Computed values

Crystal & System & Theory & Remark & Result \\
\hline
bare β-Mo2N(001) & ordered monolayer of the phosphonic acid C6H7O3P (R-PO(OH)2 → RPO3H* + ½ H2, R = phenyl), 3.69 molecules per nm², 2 per cell & r2SCAN+rVV10 on rev-vdW-DF2 geometries & not checked against measurements; r2SCAN+rVV10's magnetism here may be an artefact; the uncoated surface has a lower, rebuilt form; protons moved, so the layer isn't quite the equation's product & monolayer formation energy per molecule from the uncoated substrate and the vapor (negative values favorable) -3.88 eV \\
hydroxylated m-HfO2(-111) (terminal OH: 2.3 per nm², bridging OH: 2.3 per nm²) & ordered monolayer of the silanetriol C18H40O3Si (O-H* + R-Si(OH)3 → O-Si(OH)2R* + H2O, R = octadecyl), 4.58 molecules per nm², 2 per cell & BEEF-vdW on rev-vdW-DF2 geometries & not checked against measurements; the silanes aren't cross-linked & monolayer formation energy per molecule from the uncoated substrate and the vapor (negative values favorable) -1.30 eV \\
bare anatase TiO2(101) & ordered monolayer of the carboxylic acid C7HF5O2 (R-COOH → RCOO* + H*, R = pentafluorophenyl, H* on a surface anion), 3.45 molecules per nm², 2 per cell & r2SCAN+rVV10 on rev-vdW-DF2 geometries & not checked against measurements & monolayer formation energy per molecule from the uncoated substrate and the vapor (negative values favorable) -1.99 eV \\
bare (10-10) surface of AlN & ordered monolayer of the thiol C11H24OS (R-SH → RS* + H*, R = 11-hydroxyundecyl, H* on a surface anion), 2.59 molecules per nm², 2 per cell & optB88-vdW on rev-vdW-DF2 geometries & not checked against measurements & monolayer formation energy per molecule from the uncoated substrate and the vapor (negative values favorable) -4.32 eV \\
clean Mo(110) single-crystal surface & ordered monolayer of the sulfonic acid C6H6O3S (R-SO3H → RSO3* + ½ H2, R = phenyl), 4.77 molecules per nm², 2 per cell & r2SCAN+rVV10 on rev-vdW-DF2 geometries & not checked against measurements & monolayer formation energy per molecule from the uncoated substrate and the vapor (negative values favorable) -3.16 eV; WF of the uncoated surface 4.76 eV \\
bare monoclinic ZrO2(001) substrate & ordered monolayer of the phosphonic acid C12H27O3P (R-PO(OH)2 → RPO3H* + H*, R = dodecyl, H* on a surface anion), 2.48 molecules per nm², 2 per cell & r2SCAN+rVV10 on rev-vdW-DF2 geometries & not checked against measurements; the surface may rebuild to a lower form; protons moved, so the layer isn't quite the equation's product; includes a rearrangement of the surface & monolayer formation energy per molecule from the uncoated substrate and the vapor (negative values favorable) -4.88 eV \\
clean Ta(110) single-crystal surface & ordered monolayer of the sulfonic acid C8H18O3S (R-SO3H → RSO3* + ½ H2, R = octyl), 4.35 molecules per nm², 1 per cell & r2SCAN+rVV10 on rev-vdW-DF2 geometries & not checked against measurements & monolayer formation energy per molecule from the uncoated substrate and the vapor (negative values favorable) -3.30 eV; WF of the uncoated surface 5.01 eV \\
clean Ag(111) single-crystal surface & ordered monolayer of the phosphonic acid C6H2F5O3P (R-PO(OH)2 → RPO3H* + ½ H2, R = pentafluorophenyl), 3.47 molecules per nm², 2 per cell & r2SCAN+rVV10 on rev-vdW-DF2 geometries & not checked against measurements & monolayer formation energy per molecule from the uncoated substrate and the vapor (negative values favorable) -1.84 eV; WF of the uncoated surface 4.52 eV \\
clean Al(111) single-crystal surface & ordered monolayer of the amine C12H27N (R-NH2 → RNH2*, R = dodecyl), 4.15 molecules per nm², 2 per cell & r2SCAN+rVV10 on rev-vdW-DF2 geometries & not checked against measurements; a thicker slab binds a little more weakly & monolayer formation energy per molecule from the uncoated substrate and the vapor (negative values favorable) -1.59 eV \\
bare (110) surface of NiAl & ordered monolayer of the carboxylic acid C7H6O2 (R-COOH → RCOO* + ½ H2, R = phenyl), 3.46 molecules per nm², 2 per cell & r2SCAN+rVV10 on rev-vdW-DF2 geometries & not checked against measurements & monolayer formation energy per molecule from the uncoated substrate and the vapor (negative values favorable) -1.84 eV; WF of the uncoated surface 4.86 eV \\
clean Nb(110) single-crystal surface & ordered monolayer of the carboxylic acid C5H10O2 (R-COOH → RCOO* + ½ H2, R = butyl), 5.21 molecules per nm², 2 per cell & rev-vdW-DF2 & not checked against measurements; a carboxylate has bent over, and binds through its carbon too & monolayer formation energy per molecule from the uncoated substrate and the vapor (negative values favorable) -3.28 eV; grafting energy per unit area from the vapour onto the ungrafted surface (negative = favourable) -17.1 eV/nm² \\
bare rutile SnO2(110) & ordered monolayer of the carboxylic acid C13H10O2 (R-COOH → RCOO* + H*, R = biphenyl-4-yl, H* on a surface anion), 2.33 molecules per nm², 1 per cell & r2SCAN+rVV10 on rev-vdW-DF2 geometries & not checked against measurements; sensitive to the slab's thickness & monolayer formation energy per molecule from the uncoated substrate and the vapor (negative values favorable) -3.34 eV \\